Simulation summary

Q: What does r²SCAN+rVV10 give for HfPtO4 (Cmmm) (initial symmetry P2/m) (remark: doubtful: it includes the strain energy of another functional's geometry)?
A: The energy relative to the I41md structure is -19.03 meV/atom.